First-principles data

Task: estimate the r2SCAN meta-GGA result for Mo2RhPd in P4/mmm.
Answer: plasma frequency 6.20 eV, rms Fermi velocity 5.46 ×10⁵ m/s, resistivity times mean free path 7.96 ×10⁻¹⁶ Ω m², lowest plasma frequency 4.95 eV, highest plasma frequency 6.73 eV and resistivity times mean free path along best axis 6.73 ×10⁻¹⁶ Ω m²